Simulation summary

| formula | space group | theory | ΔEf [eV per atom] | measured |
|---|---|---|---|---|
| Cu16Ta9Nb6WO48 | C2, monoclinic | DFT-r2SCAN | -2.18 | - |
| Pd6AuAl | I41/amd | DFT-r2SCAN | -0.35 | - |
| YTa3C4 | R-3m, rhombohedral | DFT-PBEsol | -0.62 | - |
| cubic BaFeO3 | - | r²SCAN+U | -2.16 | - |
| Ni16Si7PoO32 | P-43m, cubic | B3LYP | -1.97 | - |
| La3Nd2Ge3 | P63/mcm, hexagonal | DFT-r2SCAN | -0.82 | - |
| potassium zinc fluoride (KZnF3) | P63/mmc, hexagonal | DFT-PBEsol | -2.54 | - |
| α-eucryptite (LiAlSiO4) | R3 | DFT-r2SCAN | -3.05 | LiAlSiO4 (β-eucryptite): formation enthalpy -2115 kJ/mol (298 K) |
| Ba2CdSeO6 | Fm-3m, cubic | DFT-r2SCAN | -1.91 | - |
| CsNb3O7 | Pnma, orthorhombic | DFT-r2SCAN | -2.71 | - |
| Mo20FeSi42 | P2, monoclinic | DFT-r2SCAN | -0.41 | - |
| HfGa | Cmcm, orthorhombic | DFT-r2SCAN | -0.61 | - |
| chalcopyrite copper gallium telluride | - | HSEsol | -0.40 | formation enthalpy -168.2 kJ/mol, or -0.4358 eV/atom |
| SrPd3O4 | Pm-3n, cubic | r²SCAN+rVV10 | -1.37 | - |
| Zr30In5CBi18 | P-31m | DFT-PBEsol | -0.48 | - |
| platinum digermanide (PtGe2) | Pa-3, cubic | DFT-r2SCAN | -0.23 | - |
| Cs8PbSn3Te12 | P2/m, monoclinic | HSE06+D3 | -0.81 | - |
| Ca3GdAgPd11O16 | Cm | DFT-r2SCAN | -1.38 | - |
| Ta6Ru6AsTe23 | Cm, monoclinic | DFT-r2SCAN | -0.39 | - |
| Sr16PoTe15O64 | P2, monoclinic | DFT-r2SCAN | -1.96 | - |
| Ba3HSi5B7O24 | P1, triclinic | DFT-r2SCAN | -2.85 | - |
| Sc4Si3 | I-43d, cubic | DFT-r2SCAN | -0.77 | - |
| MgAlSbSe | R3m, rhombohedral | r²SCAN+rVV10 | -0.79 | - |
| Y6Mg3O2N2Se6F2 | P-1, triclinic | r²SCAN+rVV10 | -2.48 | - |